An S atom (in C6H13S; bonded to C, and to 3 W of the surface) of reacted HexSH (split into C6H13S (on W) and H (on W)) on pristine tungsten (110) substrate (areal coverage of 0.88 per square nanometer) was studied in r2SCAN+rVV10 (remark: other products may be lower), where its r(S-C) equals 1.85 angstrom, its length of the shortest bond from sulfur to surface tungsten equals 2.41 angstrom, its d_max(S–W) to the surface equals 2.45 angstrom and its height h above the top non-H atom of the adsorbate-free slab equals 1.8 angstrom.
Within PBEsol ΔSCF on r2SCAN+rVV10 geometries, an O atom (bonded to C, and to Al of the surface) of intact adsorbed CF3COOH on bare, unpassivated (110) NiAl (areal coverage of 1.08 per square nanometer) (remark: its lab check passed, but had no case like this) is found to have an O 1s binding energy (referenced to the Fermi level, calibrated to one measured line) of 530.95 eV.
Within rev-vdW-DF2//r2SCAN+rVV10, the reaction O(surface) + Cl2(g) → 2 Cl(surface) + 1/2 O2(g) on rearranged, initially bare monoclinic HfO2(001) surface in which 0.9 O atoms per nm² have each been replaced by 2 Cl (1.05 nm² supercell) (remark: not checked against measurements) is found to have an average reaction energy from zero to this coverage of -2.00 eV.
Within r2SCAN meta-GGA, a free-standing (010) slab, 1.24 nm thick, of titanium disilicide in Fddd (cell axes a, b, c in order of increasing length, atomic layers: 18, termination: Si on both faces, unrelaxed outermost Si–Ti interlayer spacing: 0.72 Å, temperature: 300 K, transport direction: [10-1]) (remark: not checked against measurements) is found to have a ballistic conductance per unit width G/W of 7.36 G₀/nm, a Sharvin conductance per unit area of 0.461 ×10¹⁵ S/m², a (G_bal/A)/(G_bal/A)_bulk of 0.792 and a σ/σ_bulk (same constant τ) of 0.576.